tetragonal Rh3Ni in #139 by r²SCAN -> net spin moment 0.44 μB/atom
hexagonal InY4N3 in #194 by r²SCAN -> net spin moment 0.00 μB/atom
Mg6VO8 in Fm-3m by r2SCAN+U (remark: the magnetic order is undecided) -> net spin moment 0.07 μB/atom
tetragonal PtNi8 in #139 by r²SCAN -> formation energy E_f of the most favorable swap defect between two different elements -0.01 eV
Ca2Pd3Al in R-3m by GGA-PBEsol -> G 41 GPa, elastic modulus 107 GPa
orthorhombic PtLaSr in #62 by r2SCAN+rVV10 -> compression modulus 47 GPa
Ta7Al in Im-3m by r²SCAN -> compression modulus 197 GPa
monoclinic Zn2Si2SbAs3 in #5, substitutional In on the Si site by the study of a defect (r2SCAN, against HSE06's band edges) -> defect formation energy (DFE) with EF at the center of the band gap, under defect-favoring growth conditions 0.25 eV, defect formation energy E_f (most stable site, EF at mid-gap, growth conditions favoring the defect) 0.25 eV
trigonal AlSc2H2 in #164 by r²SCAN -> compression modulus 81 GPa
tetragonal HgMgTe2 in #122 by r2SCAN+rVV10 -> G 13 GPa, elastic modulus 35 GPa
FeCo6Ga3 in P21/m, (001) surface by r²SCAN -> surface energy σ 2.04 J/m²
orthorhombic GaCo5Fe2 in #55 by r²SCAN -> net spin moment 1.77 μB/atom
monoclinic Al2Cu2TeS3 in #5, (101) face by r²SCAN (remark: on (101), next to Al and S) -> kinetic barrier to dissociative adsorption of H2 gas with the r2SCAN meta-GGA 0.623 eV, H2 dissociation barrier relative to the adsorbed molecule at the r2SCAN level 0.68 eV, ETS(H2 dissociation, r²SCAN) 0.62 eV, DFT-r2SCAN energy of side-by-side H2 dissociation products -0.40 eV
tetragonal ZrNa4S4 in #137, face: (0 0 1) by r2SCAN+rVV10, with faces that a learned potential relaxed and DFT didn't -> formation energy of a 5 nm nanoparticle from MLIP-relaxed slabs (no DFT relaxation) -1.404 eV per atom
rhombohedral Ga4CdSb4Se in #160 by the study of doping limits (r2SCAN, against HSE06's band edges) -> n-type Fermi-level pinning position below the conduction band edge -0.159 eV, E_pin(p-type) − E_VBM -0.47 eV
orthorhombic AlIn2N3 in #44 by r2SCAN+rVV10 -> G 74 GPa, elastic modulus 193 GPa